First-principles data

When a neutral O-site vacancy (V_O) in Y₂Sc₄Ge₃O₂ (I4/mmm) (33-atom cell, from the pure elements) is calculated with DFT-r2SCAN, the defect formation energy is 6.9 eV.